First-principles data

Calculations on an ultrathin sheet of monoclinic Hg2OI (space group C2/c) (1 monolayer) with PBE+D3(BJ) (remark: doubtful: the cell's symmetry or starting geometry may have kept it from a lower structure) yield an E_f of -0.20 eV/atom.
With DFT (PBE), we obtain for hexagonal NbSiC2 (space group P63mc) a cell length a of 3.207 Å and a c of 11.13 Å.
Calculations on the monoclinic Ga2O3(100) surface (18.2 Å thick film) with HSE06@PBE yield a calculated bandgap energy of 3.68 eV. As measured, bulk Ga2O3 (β, C2/m) has an optical gap of 4.7 eV (single crystal, (100) face, UV transmission).
With PET-OMat-S (machine-learned potential), we obtain for orthorhombic Pb3CdSn2Te3Se3 (space group Amm2) a cell volume per atom of 31.0 Å^3/atom.
Calculations on the trigonal ordered ZnS0.5Se0.5(11-20) surface (space group P3m1) (7.9 Å thick film) with RPBE yield an E_vac − E_CBM of 3.52 eV.
Calculations on monoclinic Y2Al3SnSi (space group Cm) with DFT (PBEsol) yield a shortest interatomic distance d_min of 2.604 Å.
Calculations on a substitutional Au impurity at the Zn site (site 1 of 2) in monoclinic ordered Mg0.25Cd0.25Zn0.5O (space group Pm) (substituted fraction x = 1/8) with DFT (PBE) yield a M_tot per cell of 0.999 Bohr magnetons and a largest local spin magnetic moment μ_spin of 0.327 Bohr magnetons.
With DFT (PBEsol), we obtain for the 3C-AlN(110) surface (15.5 Å thick film) an E_vac − E_CBM of 2.96 eV. In experiments on AlN (wurtzite, P63mc), the electron affinity is 1.9 eV (298 K).
Calculations on a neutral C vacancy in CaCN2 (space group C2/m) (under -0.5% of biaxial strain in the (0001) plane, 32-atom cell) with DFT (PBEsol) (remark: doubtful) yield a M_tot per cell of 2 Bohr magnetons.
With MACE-MPA-0 (machine-learned potential), we obtain for a substitutional As impurity at the Pb site (6-fold site) in rhombohedral Rh3Pb2Se2 (space group R-3m) (substituted fraction x = 1/8) a ΔE_sub of 0.56 eV.
With HSEsol, we obtain for zircon-type BiVO4 a calculated bandgap energy of 3.68 eV.
Calculations on orthorhombic Na2MgCl4 (space group Pbam) with SevenNet-l3i5 (machine-learned potential) yield an E_f of -1.86 eV/atom.